Compound; Space group; Method; CBM effective mass [mₑ]
hexagonal BaCaNH; No. 186; r2SCAN; 2.90